{"compound": "Co3Ge", "space_group": "Fm-3m", "method": "WC", "magnetization M [μB/atom]": 1.0}
{"compound": "Mo3NbSe6Te2", "space_group": "P3m1", "system": "at 4 GPa", "method": "HSE06+D3(BJ)", "calculated E_gap [eV]": 0.0}
{"compound": "iodine trichloride", "space_group": "P-1", "method": "rev-vdW-DF2", "remark": "doubtful", "effective mass of electrons [m₀]": 0.57}
{"compound": "Zr3Ti3Sn2", "space_group": "P-6m2", "method": "PBEsol+DMFT", "largest lasting magnetic moment of any d shell in the paramagnetic regime [Bohr magnetons]": 0.308, "max. d-shell μ_inst [Bohr magnetons]": 1.690, "effective mass enhancement": 1.214}
{"compound": "Cu2LuSi", "space_group": "Cmcm", "method": "GGA-PBEsol", "density of electronic states g(E) within roughly 0.2 eV on either side of the Fermi level [states/eV per atom]": 0.415}
{"compound": "Ca2S3Zn", "space_group": "P-3m1", "method": "r2SCAN+SOC", "calculated E_gap [eV]": 2.9}
{"compound": "Co3Ga2Ge", "space_group": "Cmmm", "system": "spins alternating (100) planes", "method": "GGA-PBEsol", "calculated E_gap [eV]": 0.0}
{"compound": "Au2BaCl2S2Sr", "space_group": "P4mm", "method": "TM", "calculated smallest direct gap [eV]": 1.010}